Simulation summary

When Sr2AuO2F [R-3m] is calculated with WC (remark: doubtful), the direction-averaged hole mass mh (harmonic mean) is 5.091 m_0.

We ran DFT (LDA) on Al2Se5 [I4/m] (remark: doubtful) and found that its direction-averaged hole mass mh (harmonic mean) is 1.047 m_0.

We ran TASK on barium aluminum niobate [Fm-3m] (remark: doubtful) and found that its direction-averaged hole mass mh (harmonic mean) is 1.276 m_0.

When SrBe2P2 [P-3m1] is calculated with DFT (r2SCAN), the direction-averaged hole mass mh (harmonic mean) is 0.287 m_0.

When Ba2CaH6 [Fm-3m] is calculated with vdW-DF3-opt2, the direction-averaged hole mass mh (harmonic mean) is 2.189 m_0, the G_Hill is 18.77 GPa, the Hill-averaged Young's modulus is 45.69 GPa, the C11 is 61.44 GPa and the C12 is 9.63 GPa.

When Ga4BAs3Sb2 [Cm] is calculated with DFT-PBEsol (remark: doubtful: the gap is so narrow that the bands may be inverted), the direction-averaged hole mass mh (harmonic mean) is 0.069 m_0.

When MgTlSb [P4/nmm] is calculated with DFT (LDA), the direction-averaged hole mass mh (harmonic mean) is 0.161 m_0.

When BaZrAs2O8 [P-3m1] is calculated with DFT-PBEsol, the direction-averaged hole mass mh (harmonic mean) is 1.962 m_0, the G_Hill is 34.24 GPa, the Hill-averaged Young's modulus is 86.80 GPa, the C11 is 139.6 GPa and the C12 is 70.57 GPa.